Calculated properties

crystal & system & theory & remark & lg(k$_{des}$/s⁻¹), molecular desorption, T = 250 °C \\
\hline
amorphous SiO$_{2}$ with 4.1 OH per 100 Å² of surface & MoCl5 adsorbed on a full inhibitor layer of 2,2,6,6-tetramethyl-3,5-heptanedione (enol) (bound by Hthd + OH* → C11H19O2* + H2O; 1.4 per nm²), simulation cell cross-section 1.45 nm² & transition-state theory on rev-vdW-DF2//r2SCAN+rVV10 & not checked against measurements; one patch of a glass that a learned potential made; the reference layer relaxed to a lower form; the slab has a lower form; with estimated vibrations & 12.3 \\